DFT results

According to r²SCAN, YMnIr (P1, no. 1) has a net magnetic moment μ of 0.02 μ_B/atom.